DFT results

Q: What does transition-state theory on rev-vdW-DF2//r2SCAN+rVV10 give for the reaction Hf(NMe2)4 → C8H23HfN4* + H* (by C-H scission; Hf(NMe2)4 = tetrakis(dimethylamido)hafnium) at a full inhibitor layer of pentanenitrile (bound by BuCN → C5H8N* + ½ H2; 2.5 per nm²) on Ru(0001) (clean surface) (1.57 nm² cell, gas at 10 Pa) (remark: not checked against measurements; assumes that the H is carried off; with estimated vibrations)?
A: The log10 of the net rate per site in s⁻¹, ignoring competing reactions (150 °C) is -4.3, the log10 of the net rate per site in s⁻¹, ignoring competing reactions (250 °C) is -4.8 and the log10 of the net rate per site in s⁻¹, ignoring competing reactions (350 °C) is -5.1.

Task: estimate the transition-state theory on r2SCAN+rVV10 result for the reaction Al(iBu)3 → Al(iBu)2* + iBu* (Al(iBu)3 = triisobutylaluminium) at a full inhibitor layer of aniline (bound by aniline → C6H6N* + ½ H2; 2.7 per nm²), less one molecule per cell, on W(110) (clean surface) (1.48 nm² cell, gas at 10 Pa) (remark: not checked against measurements; from a constrained structure, not a true saddle; the product can fall back, so it assumes a further step that takes 1 s; with estimated vibrations).
Answer: log10 of the net rate per site in s⁻¹, ignoring competing reactions (150 °C) 1.9, log10 of the net rate per site in s⁻¹, ignoring competing reactions (250 °C) 1.3 and log10 of the net rate per site in s⁻¹, ignoring competing reactions (350 °C) 0.0

Q: What does transition-state theory on r2SCAN+rVV10 give for the reaction Si-H* + MoF6 → Si-F* + MoHF5 on Si0.5Ge0.5(100)-(2×1):H (1 H per dimer atom) (1.22 nm² cell, gas at 10 Pa) (remark: this method missed its lab check on sticking probabilities; an electron probably moves on adsorption; one random arrangement of the alloy; the path was followed in a higher electronic state)?
A: The log10 of the net rate per site in s⁻¹, ignoring competing reactions (150 °C) is -3.9, the log10 of the net rate per site in s⁻¹, ignoring competing reactions (250 °C) is -3.2, the log10 of the net rate per site in s⁻¹, ignoring competing reactions (350 °C) is -2.6 and the log10 of the net rate per site in s⁻¹, ignoring competing reactions (450 °C) is -2.2.

Q: What does transition-state theory on r2SCAN+rVV10 give for the reaction Mo(cht)(CO)3 → Mo(cht)(CO)2* + CO* (Mo(cht)(CO)3 = tricarbonyl(cycloheptatriene)molybdenum) at a full inhibitor layer of acetic acid (bound by AcOH → C2H3O* + O* + ½ H2; 3.9 per nm²) on Mo(110) (clean surface) (1.54 nm² cell, gas at 10 Pa) (remark: not checked against measurements; a spectator ligand has slipped on or left its metal; a structure isn't fully relaxed; from a constrained structure, not a true saddle; the product can fall back, so it assumes a further step that takes 1 s; the top may be a constrained point on the way into the layer; with estimated vibrations)?
A: The log10 of the net rate per site in s⁻¹, ignoring competing reactions (150 °C) is -8.3, the log10 of the net rate per site in s⁻¹, ignoring competing reactions (250 °C) is -9.8 and the log10 of the net rate per site in s⁻¹, ignoring competing reactions (350 °C) is -10.9.

Q: What does transition-state theory on r2SCAN+rVV10 give for the reaction Ru(acac)2(CO)2 → C12H13O6Ru* + H* (by C-H scission; Ru(acac)2(CO)2 = bis(acetylacetonato)dicarbonylruthenium) on Cu(111) (clean surface) (1.48 nm² cell, gas at 10 Pa) (remark: this method missed its lab check on sticking probabilities; assumes that the H is carried off; the adsorbed molecule has a nearly broken bond; with estimated vibrations)?
A: The log10 of the net rate per site in s⁻¹, ignoring competing reactions (150 °C) is -6.3, the log10 of the net rate per site in s⁻¹, ignoring competing reactions (250 °C) is -2.7, the log10 of the net rate per site in s⁻¹, ignoring competing reactions (350 °C) is -0.3 and the log10 of the net rate per site in s⁻¹, ignoring competing reactions (450 °C) is 0.2.

Q: What does transition-state theory on rev-vdW-DF2//r2SCAN+rVV10 give for the reaction MoCl5 → MoCl4* + Cl* at a full inhibitor layer of trimethoxy(propyl)silane (bound by Si(nPr)(OMe)3 + H* → SiC5H13O2* + CH4O; 2.5 per nm²) on a-HfO2 with a surface OH coverage of 6.7 per nm² (1.19 nm² cell, gas at 10 Pa) (remark: not checked against measurements; a product has no bond to the surface, and might desorb; a surface atom is drawn up, over an unknown barrier; from a constrained structure, not a true saddle; one patch of a glass that a learned potential made; with estimated vibrations)?
A: The log10 of the net rate per site in s⁻¹, ignoring competing reactions (250 °C) is -13.3, the log10 of the net rate per site in s⁻¹, ignoring competing reactions (400 °C) is -10.8 and the log10 of the net rate per site in s⁻¹, ignoring competing reactions (550 °C) is -9.2.

Q: What does transition-state theory on r2SCAN+rVV10 give for the reaction MoCl5 → MoCl4* + Cl* at a full inhibitor layer of phenylphosphonic acid (bound by PhPO3H2 + OH* → PC6H6O3* + H2O; 3.6 per nm²), less one molecule per cell, on a-Al2O3 with a surface OH coverage of 7.2 per nm² (1.11 nm² cell, gas at 10 Pa) (remark: not checked against measurements; an unconfirmed saddle; one patch of a glass that a learned potential made; the product can fall back, so it assumes a further step that takes 1 s; the reference layer relaxed to a lower form; the slab has a lower form; with estimated vibrations)?
A: The log10 of the net rate per site in s⁻¹, ignoring competing reactions (250 °C) is -20.8, the log10 of the net rate per site in s⁻¹, ignoring competing reactions (400 °C) is -19.3 and the log10 of the net rate per site in s⁻¹, ignoring competing reactions (550 °C) is -18.3.

Task: estimate the transition-state theory on HSE06-D3(BJ)//r2SCAN+rVV10 result for the reaction O-[C3H9Si]* + MoO2Cl2 → O-MoOCl2(O[C3H9Si])* at a full inhibitor layer of (dimethylamino)trimethylsilane (bound by SiMe3(NMe2) + H* → SiC3H9* + C2H7N; 2.8 per nm²) on OH-terminated wurtzite ZnO(0001) with a bridging hydroxyl density of 5.6 nm⁻² (1.44 nm² cell, gas at 10 Pa) (remark: not checked against measurements; from a constrained structure, not a true saddle; other bonds change too; the polar slab has an unscreened field; the top may be a constrained point on the way into the layer; with estimated vibrations).
Answer: log10 of the net rate per site in s⁻¹, ignoring competing reactions (250 °C) -8.5, log10 of the net rate per site in s⁻¹, ignoring competing reactions (400 °C) -6.9 and log10 of the net rate per site in s⁻¹, ignoring competing reactions (550 °C) -5.9

Task: estimate the transition-state theory on optB88-vdW//r2SCAN+rVV10 result for the reaction [C4H9O3P]H* + MoCl5 → [C4H9O3P]MoCl4* + HCl at a full inhibitor layer of butylphosphonic acid (bound by BuPO3H2 → PC4H10O3* + ½ H2; 5.4 per nm²), less one molecule per cell, on Co(0001) (clean surface) (1.47 nm² cell, gas at 10 Pa) (remark: not checked against measurements; an upper limit; assumes that the by-product leaves freely; each molecule is taken to wait as the bound ion; from a constrained structure, not a true saddle; its electronic state is in doubt; the adsorbed precursor is ionized, so this holds only at about one per cell; the final products' energy is unknown; the top may be a constrained point on the way into the layer; with estimated vibrations).
Answer: log10 of the net rate per site in s⁻¹, ignoring competing reactions (250 °C) -3.5, log10 of the net rate per site in s⁻¹, ignoring competing reactions (400 °C) -2.7 and log10 of the net rate per site in s⁻¹, ignoring competing reactions (550 °C) -2.4

Task: estimate the transition-state theory on r2SCAN+rVV10 result for the reaction Mo(CO)6 → Mo(CO)5* + CO* at a full inhibitor layer of butyltrihydroxysilane (bound by Si(nBu)(OH)3 → SiC4H11O3* + ½ H2; 5.6 per nm²), less one molecule per cell, on TiN (100), bare (1.78 nm² cell, gas at 10 Pa) (remark: not checked against measurements; a surface atom is drawn up, over an unknown barrier; from a constrained structure, not a true saddle; its electronic state is in doubt; the final products' energy is unknown; with estimated vibrations).
Answer: log10 of the net rate per site in s⁻¹, ignoring competing reactions (150 °C) -65.2, log10 of the net rate per site in s⁻¹, ignoring competing reactions (250 °C) -53.1 and log10 of the net rate per site in s⁻¹, ignoring competing reactions (350 °C) -44.8

Task: estimate the transition-state theory on optB88-vdW//r2SCAN+rVV10 result for the reaction N-H* + MoCl5 → N-MoCl4* + HCl on amorphous Si2N2O functionalized with NH2 at 1.7/nm², OH at 3.4/nm² and NH at 3.4/nm² (1.18 nm² cell, gas at 10 Pa) (remark: r2SCAN+rVV10 missed its lab check on sticking probabilities; includes a surface proton's move; its edge-sharing tetrahedra may be unusually reactive; one patch of a glass that a learned potential made; the adsorbed by-product has given its proton to another atom; the slab has a lower form; with estimated vibrations).
Answer: log10 of the net rate per site in s⁻¹, ignoring competing reactions (150 °C) 2.7, log10 of the net rate per site in s⁻¹, ignoring competing reactions (250 °C) 3.2, log10 of the net rate per site in s⁻¹, ignoring competing reactions (350 °C) 2.4 and log10 of the net rate per site in s⁻¹, ignoring competing reactions (450 °C) 1.9

Q: What does transition-state theory on rev-vdW-DF2//r2SCAN+rVV10 give for the reaction MoCl5 → MoCl4* + Cl* at a full inhibitor layer of butanethiol (bound by BuSH → C4H9S* + ½ H2; 5.4 per nm²) on Pt(111) (clean surface) (1.67 nm² cell, gas at 10 Pa) (remark: not checked against measurements; an unconfirmed saddle; each molecule is taken to wait as the bound ion; includes a rearrangement of the surface; the adsorbed precursor is ionized, so this holds only at about one per cell; the inhibitors move aside, over an unknown barrier; the product can fall back, so it assumes a further step that takes 1 s; with estimated vibrations)?
A: The log10 of the net rate per site in s⁻¹, ignoring competing reactions (250 °C) is -25.8, the log10 of the net rate per site in s⁻¹, ignoring competing reactions (400 °C) is -23.1 and the log10 of the net rate per site in s⁻¹, ignoring competing reactions (550 °C) is -21.3.

Q: What does transition-state theory on r2SCAN+rVV10 give for the reaction C4H9S* → C4H8 + SH* at a full inhibitor layer of butanethiol (bound by BuSH + OH* → C4H9S* + H2O; 5.7 per nm²) on wurtzite CoO(0001) with 5.7 bridging OH per nm² (a model of cobalt's native oxide) (1.40 nm² cell) (remark: this method missed its lab check on layers' densities and losses; a lower path may exist; a structure isn't fully relaxed)?
A: The log10 of the net rate per site in s⁻¹, ignoring competing reactions (150 °C) is -9.1, the log10 of the net rate per site in s⁻¹, ignoring competing reactions (250 °C) is -4.8, the log10 of the net rate per site in s⁻¹, ignoring competing reactions (350 °C) is -1.8 and the log10 of the net rate per site in s⁻¹, ignoring competing reactions (450 °C) is 0.4.

Task: estimate the transition-state theory on HSE06-D3(BJ)//r2SCAN+rVV10 result for the reaction [C4H9S]* + Ru(EtCp)2 → EtCp* + [C4H9S]Ru(EtCp) (Ru(EtCp)2 = bis(ethylcyclopentadienyl)ruthenium) at a full inhibitor layer of butanethiol (bound by BuSH → C4H9S* + H*; 0.7 per nm²) on dried amorphous SiO2, with strained, exposed Si and 1.4 free OH per nm² (1.45 nm² cell, gas at 10 Pa) (remark: not checked against measurements; from a constrained structure, not a true saddle; one patch of a glass that a learned potential made; the slab has a lower form; with estimated vibrations).
Answer: log10 of the net rate per site in s⁻¹, ignoring competing reactions (150 °C) -31.7, log10 of the net rate per site in s⁻¹, ignoring competing reactions (250 °C) -26.3 and log10 of the net rate per site in s⁻¹, ignoring competing reactions (350 °C) -22.6

Task: estimate the transition-state theory on rev-vdW-DF2//r2SCAN+rVV10 result for the reaction O-[C5H13O2Si]* + MoCl5 → O-MoCl4* + [C5H13O2Si]Cl at a full inhibitor layer of trimethoxy(propyl)silane (bound by Si(nPr)(OMe)3 + H* → SiC5H13O2* + CH4O; 1.6 per nm²), less one molecule per cell, on amorphous Ta2O5 with 4.7 OH per nm² (1.27 nm² cell, gas at 10 Pa) (remark: not checked against measurements; a higher saddle may lie on the way; from a constrained structure, not a true saddle; one patch of a glass that a learned potential made; other bonds change too; the slab has a lower form; with estimated vibrations).
Answer: log10 of the net rate per site in s⁻¹, ignoring competing reactions (250 °C) -17.9, log10 of the net rate per site in s⁻¹, ignoring competing reactions (400 °C) -14.1 and log10 of the net rate per site in s⁻¹, ignoring competing reactions (550 °C) -11.6

Task: estimate the transition-state theory on rev-vdW-DF2//r2SCAN+rVV10 result for the reaction O-H* + Ru(cymene)(chd) → O-Ru(chd)(cymene·H)* (Ru(cymene)(chd) = (1,3-cyclohexadiene)(p-cymene)ruthenium) on model native oxide of Mo: a-MoO3, 4.1 OH nm⁻² (1.46 nm² cell, gas at 10 Pa) (remark: this method missed its lab check on sticking probabilities; a lower path may exist; a spin crossing wasn't calculated; a structure isn't fully relaxed; its electronic state is in doubt; one patch of a glass that a learned potential made; the product can fall back, so it assumes a further step that takes 1 s; with estimated vibrations).
Answer: log10 of the net rate per site in s⁻¹, ignoring competing reactions (150 °C) -10.3, log10 of the net rate per site in s⁻¹, ignoring competing reactions (250 °C) -9.5, log10 of the net rate per site in s⁻¹, ignoring competing reactions (350 °C) -10.4 and log10 of the net rate per site in s⁻¹, ignoring competing reactions (450 °C) -11.1